Calculated properties

compound, space group, system, theory, remark, result
La3AgSnS7, #173, "Se at the S position (site 2 of 3), 1 in 14", GW (G0W0 from r²SCAN), -, calculated maximum gap around the Fermi energy 3.449 eV; calculated energy gap between occupied and unoccupied states 3.449 eV
MoW3ReS9Te, #8, -, rVV10, -, DOS within ~0.4 eV of EF 0.387 states/eV per atom; DOS spin polarization near EF 7.39 %; largest local magnetic moment (spin contribution) 0.431 μ_B; excess enthalpy over a mechanical mixture of Cm Mo4ReS9Te and Cm W4ReS9Te 1.903 meV atom⁻¹
CsFeMo2O8, P-3, "neutral Fe-on-Mo antisite, 36-atom cell", DD-r²SCANH, not the ground state, calculated maximum gap around the Fermi energy 4.258 eV; calculated energy gap between occupied and unoccupied states 4.258 eV; net magnetic moment of the simulation cell (spin only) 17 μ_B; largest local magnetic moment (spin contribution) 4.252 μ_B
(10-10) Ta4W2Mo3 surface, #164, 3.9 Å film, SevenNet-l3i5 (machine-learned potential), -, surface energy 2.91 J m⁻²
CaMg3, #194, -, MS-PBEl, -, DOS within ~0.2 eV of EF 0.570 states/eV per atom
(11-20) MgTi2C surface, #166, 9.2 Å film, r²SCAN+D3(BJ), doubtful: it includes the strain energy of another functional's geometry, surface energy 2.54 J m⁻²
Cd2Be4Se5S, #1, -, MS2, doubtful: it includes the strain energy of another functional's geometry, excess enthalpy over a mechanical mixture of Cc CdBe2S3 and Cc CdBe2Se3 4.072 meV atom⁻¹
Sc4AsSe3, #139, "Si at the As position, 1 in 4", DFT-HSE06, -, DOS within ~0.4 eV of EF 0.351 states/eV per atom
(001) CrCo surface, #51, 8.6 Å film, PBEsol+DMFT, -, largest long-lived d-shell local moment in the paramagnetic state 1.428 μ_B; instantaneous d-shell moment (maximum over sites) 2.582 μ_B; quasiparticle mass enhancement 1/Z 1.903
(100) Au3Cu7 surface, #12, 13.3 Å film, DFT-HSE06, doubtful: it includes the strain energy of another functional's geometry, surface energy 1.25 J m⁻²
(100) In2Ga2BAs5 surface, #119, 4.0 Å film, HISS, -, E_vac − E_VBM 5.32 eV
Nb14WZn, #123, "neutral interstitial H, 32-atom cell, from the pure elements", DFT-HSE06, doubtful: it includes the strain energy of another functional's geometry, defect formation enthalpy ΔHf -0.56 eV
BaRhCu2, R3m, "(11-20) surface, 4.3 Å film", DFT (LDA), -, work function 3.25 eV
Fe2PtPdNi2, P4/mmm, "(101) surface, 7.7 Å film", HSE12s, doubtful: it includes the strain energy of another functional's geometry, surface energy 1.73 J m⁻²
SnGe13C2, #8, "neutral Ge vacancy (site 13 of 13), 48-atom cell", DFT-r2SCAN, doubtful: a label or description may not fit the structure that was computed, DOS within ~0.4 eV of EF 0.169 states/eV per atom
Ga4SeS3, #8, -, DFT (LDA), -, directionally averaged hole effective mass (harmonic mean) 0.318 m₀; VRH shear modulus G 23.07 GPa; aggregate Young's modulus Y (VRH) 57.16 GPa; largest normal-mode wavenumber at the simulation cell's Brillouin-zone center 362.4 cm-1; excess enthalpy over a mechanical mixture of R3m GaSe and R3m GaS 5.969 meV atom⁻¹; Poisson's ratio (Voigt–Reuss–Hill average) 0.239
Rb2BaCd2Se3S, #8, -, DFT-HSE06, -, calculated VBM–CBM gap 2.30 eV
CaHfIr, #129, -, DFT-PBEsol, -, B0 75 GPa
Y4PtZn2Al, R-3m, "(11-20) surface, 9.9 Å film", r²SCAN+SOC, doubtful: it includes the strain energy of another functional's geometry, surface energy 1.12 J m⁻²
X1-La2SiO5, -, "vanadium at the Si position, 1 in 4", DFT-HSE06, -, substitution energy E_sub 1.44 eV
(10-10) ScAgSn surface, #186, 11.8 Å film, DFT-PBEsol, -, work function 4.63 eV
Pt2AuCuPd4, #139, -, DFT-r2SCAN, -, theoretical density 14.89 g/cc; mean nearest-neighbour (NN) spacing 2.760 Å; lattice parameter a 5.572 Å; cell length c 7.733 Å; average distance from Cu to its 12 nearest neighbors 2.769 Å; average distance from Pd to its 12 nearest neighbors 2.769 Å
TaOI2, #12, "freestanding sheet, 1 layer", r²SCAN+D3(BJ), -, calculated minimum direct band gap 1.375 eV
Ca3Mg7Zn2, #166, "Au at the Zn position, 1 in 8", DFT-r2SCAN, -, substitution energy E_sub -1.18 eV